Simulation summary

We ran PBEsol on the band of the Hf-Cl stretch of Cl bonded to Hf (the higher in wavenumber of 2 such; one mode per cell) at the reacting site after the step O-HfCl3* + N2H4 → O-HfCl2(NHNH2)* + HCl (earlier: HfCl4 binds at O-H and loses Cl as HCl) on α-cristobalite SiO$_{2}$(101) surface with 4.9 single silanol groups per nm² (cell area 1.6 nm²) (remark: the product may have lower forms) and found that its mean bond distance of the stretching bonds is 2.343 Å.
When the band of the antisymmetric Si-H stretch of SiH3 bonded to Si (4 modes per cell) at the reacting site after the step Si2H6(g) → SiH3* + SiH3* (at the two atoms of one dimer (bare Si and bare Si)) on Si (001) (2×1 phase, H-capped elsewhere) (cell area 2.4 nm²) is calculated with PBEsol (remark: the product may have lower forms), the mean bond distance of the stretching bonds is 1.500 Å.
We ran rev-vdW-DF2 on the band of the O-H stretch of hydrogen-bonded OH2 bonded to Al (the 5th highest in wavenumber of 6 such; one mode per cell) on (0001) surface of AlN with three quarters of the outermost aluminum atoms bonded to OH and the remainder to H$_{2}$O (cell area 1.0 nm²) (remark: the slab has an unscreened polarization field) and found that its mean bond distance of the stretching bonds is 1.039 Å.
When the band of the antisymmetric N-H stretch of weakly hydrogen-bonded NH2 bonded to Si (4 modes per cell) at the reacting site before the step N-H* + SiMe3(NMe2) → N-SiMe2(NMe2)* + CH4 on (0001) surface of β-Si$_{3}$N$_{4}$ bearing 6.0 NH$_{2}$ and 6.0 NH per square nanometer (cell area 1.5 nm²) is calculated with r2SCAN+rVV10, the mean bond distance of the stretching bonds is 1.011 Å, the longitudinal Cartesian force constant between the bonded atoms is 41.8 eV/Å² and the H···N H-bond distance is 2.24 Å.
When the band of the Ge-H stretch of GeH bonded to three Ge (mixed with the Si-H stretch of SiH bonded to Ge; one mode per cell) at the reacting site after the step SiH3* → SiH* + H2(g) (at two bonded surface atoms (Ge-SiH3 and Ge-H)) on otherwise H-passivated (110) surface of Ge (cell area 1.4 nm²) is calculated with PBEsol (remark: the product may have lower forms), the mean bond distance of the stretching bonds is 1.547 Å.
When the band of the O-H stretch of hydrogen-bonded OH bonded to two Al (2 modes per cell) at the reacting site before the step O-H* + HfCl4 → O-HfCl3* + HCl on hydroxyl-terminated α-Al$_{2}$O$_{3}$(0001) (15.3 μ-OH/nm²) (cell area 1.4 nm²) is calculated with r2SCAN+rVV10, the mean bond distance of the stretching bonds is 0.973 Å, the longitudinal Cartesian force constant between the bonded atoms is 43.7 eV/Å² and the H···O H-bond distance is 2.08 Å.